Calculations on the gas-phase oxidative addition TaHCp2 + N2H4 → TaH(NH2)2Cp2 with ωB97X-D3(BJ) yield a d(N–N) of the cleaved bond in the product of 2.61 angstrom, a residual Mayer bond order of the cleaved N-N bond in the product of 0.00, a shorter new Ta-N bond length in the product of 2.05 angstrom, a product Ta-N Mayer bond order, shorter of the new bonds of 1.23, a longer new Ta-N bond length in the product of 2.15 angstrom and a Ta-N Mayer bond order of the longer new bond in the product of 0.95.